Calculated properties

Compound & Space group & System & Functional & Lattice thermal conductivity (a) [W/(m K)] & Lattice thermal conductivity (b) [W/(m K)] & Lattice thermal conductivity (c) [W/(m K)] \\
\hline
Ba$_2$ScGaS$_5$ & Cmc2$_1$, orthorhombic & temp. 600 K & r2SCAN+rVV10 & 2.4 & 0.79 & 1.1 \\
InAlN$_2$ & I-42d, tetragonal & temp. 600 K & r²SCAN & 23 & 23 & 20 \\
BaCaZnBi$_2$ & Cmc2$_1$, orthorhombic & temp. 300 K & r2SCAN+rVV10 & 2.0 & 1.4 & 1.2 \\
hexagonal Sm3MnAlS7 & P6_3 & at a temperature of 600 K & r²SCAN & 0.93 & 0.93 & 1.3 \\